crystal  space group  case  functional  result
Ca16Hf15TeO48  P1  gap: HSE06  the Bethe-Salpeter equation (on r²SCAN's bands)  BSE binding energy of the lowest singlet exciton 0.458 eV; singlet–triplet energy gap ΔEST 875.0 meV
TaO2F  Imma, orthorhombic  -  the Bethe-Salpeter equation (on r²SCAN's bands)  BSE binding energy of the lowest singlet exciton 0.661 eV; E(first bright exciton) − E(S1) 301 meV; energy spacing from the lowest singlet exciton (S1) to the first nondark one 72 meV; total oscillator strength of the lowest bright exciton 1.25 per nm³; oscillator strength of the first bright exciton along its strongest polarization direction 3.7 per nm³; singlet–triplet energy gap ΔEST 8.6 meV
Te2SO7  Pmn21  gap: HSE06  the Bethe-Salpeter equation (on r²SCAN's bands)  BSE binding energy of the lowest singlet exciton 0.710 eV; E(first bright exciton) − E(S1) 0.000 meV; energy spacing from the lowest singlet exciton (S1) to the first nondark one 0.000 meV; total oscillator strength of the lowest bright exciton 3.07 per nm³; oscillator strength of the first bright exciton along its strongest polarization direction 9.2 per nm³; singlet–triplet energy gap ΔEST 415.7 meV
Ca3SbBO3  P63/mmc, hexagonal  gap: HSE06  the Bethe-Salpeter equation (on r²SCAN's bands)  BSE binding energy of the lowest singlet exciton 0.619 eV; E(first bright exciton) − E(S1) 139 meV; energy spacing from the lowest singlet exciton (S1) to the first nondark one 139 meV; total oscillator strength of the lowest bright exciton 4.07 per nm³; oscillator strength of the first bright exciton along its strongest polarization direction 6.1 per nm³; singlet–triplet energy gap ΔEST 113.0 meV
Ba3AgTeO6F  P21/m, monoclinic  gap: HSE06  the Bethe-Salpeter equation (on r²SCAN's bands)  BSE binding energy of the lowest singlet exciton 0.423 eV; energy spacing from the lowest singlet exciton (S1) to the first nondark one 423 meV
Rb3AlO3 (rubidium aluminum oxide)  C2/m, monoclinic  -  the Bethe-Salpeter equation (on r²SCAN's bands)  BSE binding energy of the lowest singlet exciton 0.716 eV; E(first bright exciton) − E(S1) 607 meV; energy spacing from the lowest singlet exciton (S1) to the first nondark one 80 meV; total oscillator strength of the lowest bright exciton 0.64 per nm³; oscillator strength of the first bright exciton along its strongest polarization direction 1.9 per nm³; singlet–triplet energy gap ΔEST 69.5 meV
GeSiS3  P1, triclinic  -  the Bethe-Salpeter equation (on r²SCAN's bands)  BSE binding energy of the lowest singlet exciton 0.285 eV; energy spacing from the lowest singlet exciton (S1) to the first nondark one 0.000 meV; singlet–triplet energy gap ΔEST 114.4 meV
Mg11Al2O2(NH)2(CN2)9Cl2  P-3m1, trigonal  gap: HSE06  the Bethe-Salpeter equation (on r²SCAN's bands)  BSE binding energy of the lowest singlet exciton 0.272 eV; energy spacing from the lowest singlet exciton (S1) to the first nondark one 272 meV; singlet–triplet energy gap ΔEST 0.000 meV
Na2Sr4(O2)5  P21/c, monoclinic  gap: G0W0  the Bethe-Salpeter equation (on r²SCAN's bands)  BSE binding energy of the lowest singlet exciton 2.327 eV; energy spacing from the lowest singlet exciton (S1) to the first nondark one 31 meV; singlet–triplet energy gap ΔEST 1043.9 meV
SrCa3N2F2  P2/c, monoclinic  -  the Bethe-Salpeter equation (on r²SCAN's bands)  BSE binding energy of the lowest singlet exciton 0.346 eV; E(first bright exciton) − E(S1) 40 meV; energy spacing from the lowest singlet exciton (S1) to the first nondark one 40 meV; total oscillator strength of the lowest bright exciton 0.37 per nm³; oscillator strength of the first bright exciton along its strongest polarization direction 1.1 per nm³; singlet–triplet energy gap ΔEST 27.7 meV